First-principles data

Calculations on Na3BSe2S (Cc) with r2SCAN meta-GGA yield an E_mix (ref. Na3BS3 and Na3BSe3, both C2/c) of 1.207 meV per atom.